{"formula": "bare W(110) surface", "case": "reaction MoCl5 → MoCl4* + Cl* at a full inhibitor layer of 1-hexyne (bound by BuCCH → C6H9* + ½ H2; 5.4 per nm²), less one molecule per cell,, 1.48 nm² surface unit cell, gas-phase pressure of 10 Pa", "xc": "transition-state theory on optB88-vdW//r2SCAN+rVV10", "remark": "not checked against measurements; an unconfirmed saddle; other bonds change too; the inhibitors move aside, over an unknown barrier; the top may be a constrained point on the way into the layer; with estimated vibrations", "log10 of the reverse rate constant in s⁻¹ (400 °C)": 11.3}
{"formula": "methylated a-SiO2 (SiOCH model) with 2.8 Si-CH3 and 1.4 OH per nm²", "case": "reaction O-H* + Ru(acac)3 → O-Ru(acac)2* + Hacac (Ru(acac)3 = tris(acetylacetonato)ruthenium) at a full inhibitor layer of acetic acid (bound by AcOH + OH* → C2H3O2* + H2O; 0.7 per nm²), 1.45 nm² surface unit cell, gas-phase pressure of 10 Pa", "xc": "transition-state theory on HSE06-D3(BJ)//r2SCAN+rVV10", "remark": "not checked against measurements; one patch of a glass that a learned potential made; the slab may have a lower form; with estimated vibrations", "log10 of the reverse rate constant in s⁻¹ (250 °C)": 1.6, "Arrhenius activation energy of desorption of the gaseous product (250 °C) [eV]": 1.18, "log10 of the rate constant of desorption of the gaseous product in s⁻¹ (250 °C)": 6.4, "log10 of the reaction probability per collision (250 °C)": -22.6}
{"formula": "amorphous Al2O3 with 7.2 OH per nm²", "case": "reaction MoCl5 → MoCl4* + Cl* at a full inhibitor layer of hexafluoroacetylacetone (enol) (bound by Hhfac + OH* → C5HO2F6* + H2O; 2.7 per nm²), 1.11 nm² cell, gas at 10 Pa", "xc": "transition-state theory on optB88-vdW//r2SCAN+rVV10", "remark": "not checked against measurements; a product has no bond to the surface, and might desorb; a surface atom is drawn up, over an unknown barrier; an unconfirmed saddle; one patch of a glass that a learned potential made; other bonds change too; the slab has a lower form; with estimated vibrations", "log10 of the reverse rate constant in s⁻¹ (400 °C)": -0.2}
{"formula": "bare TiN(100) surface", "case": "reaction WF6 → WF5* + F* at a full inhibitor layer of aniline (bound by aniline → C6H6N* + ½ H2; 4.5 per nm²), 1.78 nm² surface unit cell, gas-phase pressure of 10 Pa", "xc": "transition-state theory on r2SCAN+rVV10", "remark": "not checked against measurements; from a constrained structure, not a true saddle; other bonds change too; the top may be a constrained point on the way into the layer; with estimated vibrations", "log10 of the reverse rate constant in s⁻¹ (400 °C)": -7.5}
{"formula": "bare Ru(0001) surface", "case": "reaction HfI4 → HfI3* + I* at a full inhibitor layer of ethanol (bound by EtOH → C2H5O* + ½ H2; 5.7 per nm²), 1.57 nm² surface unit cell, gas-phase pressure of 10 Pa", "xc": "transition-state theory on rev-vdW-DF2//r2SCAN+rVV10", "remark": "not checked against measurements; a product has no bond to the surface, and might desorb; from a constrained structure, not a true saddle; includes a rearrangement of the surface; other bonds change too; the inhibitors move aside, over an unknown barrier; the top may be a constrained point on the way into the layer; with estimated vibrations", "log10 of the reverse rate constant in s⁻¹ (250 °C)": -28.2}
{"formula": "amorphous HfO2 with 6.7 OH/nm²", "case": "reaction O-H* + MoCl5 → O-MoCl4* + HCl at a full inhibitor layer of aniline (bound by aniline + OH* → C6H6N* + H2O; 4.2 per nm²), less one molecule per cell,, 1.19 nm² surface unit cell, gas-phase pressure of 10 Pa", "xc": "transition-state theory on rev-vdW-DF2//r2SCAN+rVV10", "remark": "not checked against measurements; its electronic state is in doubt; one patch of a glass that a learned potential made; other bonds change too; with estimated vibrations", "log10 of the reverse rate constant in s⁻¹ (400 °C)": 9.8}
{"formula": "amorphous Si3N4 with 4.3 NH2 and 4.3 NH per nm²", "case": "reaction N-H* + MoCl5 → N-MoCl4* + HCl at a full inhibitor layer of acetic acid (bound by AcOH + NH2* → C2H3O2* + NH3; 4.3 per nm²), 1.16 nm² cell, gas at 10 Pa", "xc": "transition-state theory on HSE06-D3(BJ)//r2SCAN+rVV10", "remark": "not checked against measurements; a higher saddle may lie on the way; from a constrained structure, not a true saddle; its edge-sharing tetrahedra may be unusually reactive; one patch of a glass that a learned potential made; the by-product is still bonded; the slab has a lower form; with estimated vibrations", "log10 of the reverse rate constant in s⁻¹ (400 °C)": 9.3}